## Ra3Ti2O7 (Fmm2)
DFT-HSE06 results
magnetic moment: 0.0 μB/atom